1. cubic Y2Zr2O7 [Fd-3m, no. 227]: r²SCAN0, of the electrons alone, at long wavelengths birefringence Δn 0.000, refractive index 1.977
2. Ga8Ge2As8H9Cl8F [P3m1]: DFT-r2SCAN computed Kane parameter Ep for the transition across the lowest direct bandgap 0.68 eV
3. Sc6Ag5 [Immm], (100) surface: DFT-r2SCAN surface energy γ 1.21 J/m^2
4. hexagonal BaPdO3 [P6_3cm, no. 185]: DFT-HSE06 computed lowest direct bandgap 3.61 eV, calculated density 6.44 g/cm3, E_hull (compound itself excluded from the hull) -30 meV per atom
5. trigonal BiTe4I [P3m1, no. 156], temperature: 600, bands: hse06, carriers: holes, doping: 19: strained cells' stresses (r²SCAN) AMSET input longitudinal modulus 28 GPa
6. Fe3Sn2S2 [R-3m]: DFT-r2SCAN site magnetic moment (max.) 2.55 μ_B, volume magnetization μ0M 0.72 T, absolute spin polarisation at the Fermi level 51 %, magnetic energy difference ΔE = E_other − EFM (lowest-energy other order) 60 meV per magnetic atom
7. ScInSe2 [R-3m]: vdW-DF-cx E_form -1.22 eV/atom
8. tetragonal Be4SiAs2Se3 [I-4m2, no. 119], (118)-oriented surface: DFT-r2SCAN surface energy γ 0.82 J/m^2
9. Ge2O3F2 [C2/c]: DFT-r2SCAN calculated density 5.56 g/cm3, E_hull (compound itself excluded from the hull) 50 meV per atom, cohesive energy 4.56 eV/atom
10. tetragonal Mn3Al2Si4 [I4/mmm, no. 139], double counting: fixed, bands: r2scan, kelvin: 600: r²SCAN+DMFT at 600 K with a fixed double counting sensitivity of the electrical resistivity to a factor-of-ten decrease in the assumed scattering rate 33 %, electronic thermal conductivity κe in the paramagnetic state at 600 K from DMFT 3.1 W/m·K
11. monoclinic In2Se3 [Cc, no. 9]: r²SCAN+rVV10 calculated density 5.93 g/cm3, E_hull (compound itself excluded from the hull) -20 meV per atom, cohesive energy 3.35 eV/atom; vs experiment: In2Se3 (P63/mmc): density 5.67 g/cm³; In2Se3 (phase not stated): cohesive energy 3.05 eV per atom (heats of formation)
12. orthorhombic ScOsSi3 [Cmmm, no. 65]: revTPSS magnetic moment 0.00 Bohr magnetons per atom
13. trigonal MgSi10C10 [P3m1, no. 156]: DFT-PBEsol bulk modulus B0 203 GPa
14. rhombohedral Zr3Mo3SiC5 [R3m, no. 160]: isotropic Eliashberg theory in PBEsol superconducting transition temperature from isotropic Eliashberg theory 10.5 K
15. chalcopyrite CuAlS2, carriers: electrons: full matrix elements in PBEsol, on HSE06's bands electron mobility calculated with full electron–phonon matrix elements 350 cm2/V·s
16. monoclinic FeTi6SbO16 [C2/m, no. 12]: DFT-r2SCAN computed energy gap 1.79 eV
17. anatase HfO2: DFT-HSE06 magnetic moment 0.00 Bohr magnetons per atom
18. orthorhombic SrCrRhO4 [Pnma, no. 62]: DFT-r2SCAN bulk modulus B0 187 GPa
19. Rb7NbBi2Sb2 [P21]: r²SCAN+rVV10 calculated density 4.37 g/cm3, E_hull (compound itself excluded from the hull) 37 meV per atom, cohesive energy 2.40 eV/atom
20. monoclinic LiCuGe2Te3 [Cm, no. 8]: HSEsol computed lowest direct bandgap 1.28 eV, computed SOC-corrected band gap 1.06 eV, calculated density 6.03 g/cm3, E_hull (compound itself excluded from the hull) 81 meV per atom
21. orthorhombic SnGe3O8 [Cmmm, no. 65]: DFT-HSE06 magnetic moment 0.00 Bohr magnetons per atom
22. BaPbSe2 [I41/amd]: r²SCAN+rVV10 mean atomic volume 32.6 A^3/atom
23. trigonal ScGa3S6 [P-31c, no. 163]: first-order quasi-harmonic phonons in HSE06 (with r²SCAN's k-mesh correction) vibrationally corrected HSE06 volume V at T = 300 K 29.84 A^3/atom, proportion of the positive thermal expansion contribution cancelled by negative-Grüneisen phonons at 300 K in HSE06 0.00 %
24. orthorhombic Al3B4 [Immm, no. 71]: DFT-r2SCAN E_form 0.04 eV/atom
25. CdZnO2 [I-42d]: r²SCAN with spin-orbit coupling E_inv (r2SCAN, negative for inverted bands) 0.34 eV
26. orthorhombic TbReCo [Imma, no. 74]: r²SCAN, by a search for non-collinear orders (remark: 4f moments left out) M_tot (noncollinear) 0.00 μB per formula unit
27. CsTi3Te3 [P63/m]: r²SCAN+rVV10 (remark: the magnetic order is undecided) magnetic moment 0.71 Bohr magnetons per atom
28. trigonal Cr4O5S [P321, no. 150]: r²SCAN+U magnetic moment 0.00 Bohr magnetons per atom
29. HBO2 [Cc]: DFT-HSE06 computed lowest direct bandgap 9.40 eV
30. monoclinic Cu2PdO3 [C2/c, no. 15]: r²SCAN+U magnetic moment 0.00 Bohr magnetons per atom
31. tetragonal Mo5SiAs2 [I4/mcm, no. 140]: DFT-r2SCAN mean atomic volume 14.8 A^3/atom
32. MnSi6C5N2 [Pnnm]: DFT-r2SCAN computed lowest direct bandgap 2.68 eV